1. Ca2MgTe2S (Immm): SevenNet-0 (machine-learned potential) E_form -1.50 eV per atom
2. AgNa2O4P (I-42m): r2SCAN meta-GGA E_form -2.02 eV per atom
3. Ca2LaO6Sb (P2_1/c): PBEsol+D3 (remark: doubtful: it includes the strain energy of another functional's geometry) E_form -2.73 eV per atom
4. In2GaTeSe2 (Cm): r²SCAN+D3(BJ)+SOC (remark: doubtful: it includes the strain energy of another functional's geometry) E_form -0.57 eV per atom
5. ordered CdSnP1.5Sb0.5 (C2): HSE06 hybrid DFT (remark: doubtful: it includes the strain energy of another functional's geometry) E_form -0.11 eV per atom
6. IrNi4Ta (F-43m): SevenNet-l3i5 (machine-learned potential) E_form -0.30 eV per atom
7. Ca2NiSi3 (P-62m): DFT (PBEsol) E_form -0.54 eV per atom
8. AsB2P (I-42d): HSE06 hybrid DFT E_form -0.30 eV per atom
9. Ni3Y2 (Cmce): DFT (PBEsol) E_form -0.42 eV per atom
10. KO2Sc (P6_3/mmc): r2SCAN meta-GGA E_form -3.03 eV per atom
11. AgCa2Cu2 (C2/c): DFT (PBEsol) E_form -0.16 eV per atom
12. Pb4Se4SnTe (R-3m): r2SCAN meta-GGA E_form -0.58 eV per atom
13. ordered SrCuSb0.75As0.25 (I4mm): DFT (PBEsol) E_form -0.66 eV per atom
14. BiSb3Sn2Te8 (R3m): LAK (remark: doubtful: it includes the strain energy of another functional's geometry) E_form -0.07 eV per atom
15. AsLa2Pd2Si (P-6m2): PET-OMAD-S (machine-learned potential) E_form -1.11 eV per atom
16. BrIPb (Pnma): PET-MAD-S 1.6+D3(BJ) (machine-learned potential) E_form -1.12 eV per atom